When the dissociation of adsorbed CH3OH to adsorbed CH2OH and H on Ru(10-15) with 1.8 preadsorbed acetylacetonate ligands per nm² (1.69 nm² cell, acac: acetylacetonate) is calculated with r²SCAN+rVV10//rev-vdW-DF2 (remark: the same calculation in rev-vdW-DF2 missed its lab check on clean surfaces' barriers; the clean surface's cell may differ in width), the ΔΔE_TS (covered − clean, each vs. gas phase) is 0.00 eV.
When the reaction O-H* + Hf(NMe2)4 → O-Hf(NMe2)3* + HNMe2 (first ligand exchange) on monoclinic HfO2(-111) hydroxylated to 2.3 terminal OH/nm² and 2.3 bridging OH/nm², with 2.3 H2O/nm² (1.31 nm² cell) is calculated with rev-vdW-DF2//r²SCAN+rVV10 (remark: r2SCAN+rVV10 missed its lab check on barriers; a barrierless path may exist; the path ends above the lowest product, and the step's own rise may be far lower), the overall barrier height including desorption, max(Ej − Ei) over all states i and later states j is 0.44 eV.
When the 14 O atoms (those within 4 Å of the defect) at an O vacancy holding one H (charge -1; as H on metal; the missing O was bonded to 2 In, 1 Ga and 1 Zn; nearest metals In at 1.7 Å, Ga at 2.0 Å, In at 2.4 Å, Zn at 2.7 Å and Zn at 3.4 Å) in a-InGaZnO4 at a low density of 4.75 g/cm³ is calculated with r²SCAN (remark: not checked against measurements; a learned potential made the glass; it may ionize in a larger cell; metals trap two of the electrons, and in HSE06 such forms are almost never as stable as charge +1; without the cell's charged background, about 0.2 eV higher per unit of positive charge), the initial-state ⟨EB(defect) − EB(no defect)⟩ for the O 1s level of the same atoms is -0.06 eV.
When an O atom (bonded to 3 In and 1 Zn at 2.09 to 2.24 Å) in amorphous In-Zn-O with In:Zn = 2:1 (defect-free, quenched sample 7) is calculated with r²SCAN with semicore states (remark: such values missed their lab check; a learned potential made the glass), the ¹⁷O quadrupole coupling constant (C_Q) is 3.80 MHz.
We ran r²SCAN+rVV10 on the reaction Si2Cl6(g) → Si2Cl5* + Cl* (dissociative adsorption) at two bonded surface atoms (bare Ge and bare Ge) on otherwise H-covered Ge(110) (1.36 nm² cell) and found that its formed Si-Ge bond length in the final state (FS) is 2.43 Å and its formed Cl-Ge bond length in the final state (FS) is 2.21 Å.
When an O atom (neighbours Ga at 1.82 Å (which has 4 O), In at 2.12 Å (6 O), In at 2.19 Å (5 O)) in amorphous multicomponent oxide with In, Ga and Zn cations in a mole ratio of 1:2:1 (defect-free, quenched sample 8, 1 eV broadening, energy scale calibrated to ZnO's measured peak) is calculated with r²SCAN with a full core hole (remark: such values missed their lab check; a learned potential made the glass), the oxygen K-edge XAS onset (0.25 Mb cross-section threshold) is 532.01 eV, the normalized first moment of the O K-edge XAS spectrum over 528–548 eV is 538.47 eV, the O K-edge XANES peak energy (peak 1 of 2) is 533.6 eV and the O K-edge XAS peak position (peak 2 of 2) is 536.7 eV.
When the etch step (*N)SnF3 + HCl(g) → *NH + SnClF3(g) (HCl breaking the last Sn-N back bond; once the site has reacted with 2 HF; Sn in place of the reacting Si atom; the site also has a dative bond to *NH; the site also has a dative bond to *NH2) on β-Si3N4(0001) with NH2 and NH coverages of 6.0 and 6.0 nm⁻² (1.50 nm² cell) is calculated with transition-state theory on r²SCAN+rVV10 (remark: this method missed its lab check on barriers; a higher saddle may lie on the way; a proton is already shared or passed in the adsorbed state; the products lie above the transition state; the saddle covers only a later part of the step), the log10(k/s⁻¹) for barrier crossing from the adsorbed state at 25 °C is -8.3, the log10(k/s⁻¹) for barrier crossing from the adsorbed state at 250 °C is 0.8 and the log10(k/s⁻¹) for barrier crossing from the adsorbed state at 600 °C is 5.6.
When the second transition state of OH⁻-induced Ge-Ge bond cleavage in the Ge cluster model GeH2(GeH3)-GeH3 in aqueous solution (2 further explicit waters, etchant at 1 mol/L, direct path with no adduct; at this point: H transfer) is calculated with ωB97M-V/SMD//B3LYP-D4, the intrinsic atomic orbital (IAO) charge on the Ge center is 0.67 e and the IAO partial charge of the leaving germanium atom is -0.04 e.
We ran r²SCAN+rVV10 on the reaction La-O + HCl → La-Cl + H-O of one molecule with one La-O bond in amorphous La2Si2O7 (at one 2.43 Å bond picked for a low transition state, with the attacked La bonded to 9 O, and the leaving O to 1 Si and 2 La at angles of 103° and 110° to the bond) (remark: a learned potential made the glass; other bonds change too; the molecule falls apart with no barrier; the attacked bond doesn't fully break) and found that its ΔZPE of reaction (vs. free molecule + bare glass) is 0.14 eV.
When a C atom (in a molecule with no bond to the surface; bonded to 3 H and C) of intact adsorbed EtCOOH on hydroxylated α-Al2O3(0001) (15.3 bridging OH/nm²) (coverage 0.73 per nm²) is calculated with PBEsol ΔSCF on r²SCAN+rVV10 geometries, the C 1s binding energy (referenced to the vacuum level of the adsorbate-free surface, calibrated to one measured line) is 290.05 eV.
We ran r²SCAN+rVV10 on a 3-atom cobalt nucleus on the clean AlN(10-10) surface (unreacted with the surface) (remark: this method missed its lab check) and found that its ΔE(upright or heaped − flat-lying) is 1.36 eV.
We ran HSE06-D3(BJ)//r²SCAN+rVV10 on the reaction O-H* + O-Zr(C5H5)(NMe2)2* → (O)2Zr(C5H5)(NMe2)* + HNMe2 (later ligand exchange; following O-H* + ZrCp(NMe2)3 → O-Zr(C5H5)(NMe2)2* + HNMe2; the grafted Zr is bonded to one O of the surface) on OH/H-terminated Si(100)-(2×1) (one of each per dimer, all OH on the same side of the dimer row) (1.18 nm² cell) (remark: not checked against measurements; may be largely strain) and found that its ΔE_rxn (to separated products) is 0.01 eV, its reaction energy to the adsorbed products, before desorption is -0.52 eV and its energy cost of releasing the product molecule from the surface into the gas phase is 0.53 eV.
When Se on P's site next to a vacancy of P in zinc-blende InP (F-43m) (charge +1, spin 1/2, about C1 symmetry, nucleus: P with 4 In at 2.55 to 2.56 Å, 2.55 Å from the atom with the most spin) is calculated with HSE06 (remark: this charge is never the stable one), the atomic spin population (Voronoi partitioning) is 0.071 electrons, the net s-electron spin within the atom's projector augmented-wave sphere is 0.007 electrons, the p contribution to the site's PAW-sphere spin magnetisation is 0.034 electrons and the atomic d spin population ρd (PAW sphere) is 0.001 electrons.
We ran BEEF-vdW on rev-vdW-DF2 geometries on an ordered monolayer of the carboxylic acid C11H5F17O2 (R-COOH → RCOO* + H*, R = 1H,1H,2H,2H-perfluorodecyl, H* on a surface anion) on bare (010) facet of the β polymorph of Ga2O3 (2.91 molecules per nm², 2 per cell) (remark: this kind of calculation missed its lab check; such changes were mostly too negative) and found that its work function shift ΔΦ on coating (vacuum-level step, excluding band bending) is 0.03 eV.
We ran r²SCAN on one impact of a neutral 25 eV Ar atom on a-SiO2 with OH (reconstructed) (incident along the normal, on a line that passes 1.06 Å from O 2.2 Å below the top and 1.50 Å from Si 2.4 Å below the top, slab at 0 K, at the moment of the greatest force on the projectile) (remark: not checked against measurements; one trajectory, not a mean; a learned potential made the glass) and found that its potential energy referenced to the undisturbed surface and a distant projectile is 7.62 eV.
We ran RPBE ΔSCF on r²SCAN+rVV10 geometries on a Si atom (in SiH3; bonded to 3 H, and to 3 Cu of the surface) of the adsorbed product of the step SiH3(NiPr2) → SiH3* + NiPr2* on Cu(111) (clean surface) (coverage 1.14 per nm²) (remark: its lab check passed, but had no case like this; the product may have lower forms) and found that its Si 2p3/2 core-level binding energy relative to EF (calibrated against one experimental peak) is 99.71 eV.